Crystal, Space group, Case, Functional, Result
WMoS4, -, sheet, PW91, conduction band minimum below the vacuum level 4.05 eV
InAlSb₂, R3m, -, DFT (PBEsol), cell volume per atom 31.9 Å3/atom
Co₂PtSi₆, P-3m1, at the lattice parameters of Co₂NiSi₆, r2SCAN meta-GGA, N(E) within ~0.2 eV of EF 0.204 states/eV per atom
KLiNb2O6, R3m, R3m order with 70% unlike pairs, r2SCAN meta-GGA, formation enthalpy -2.50 eV atom⁻¹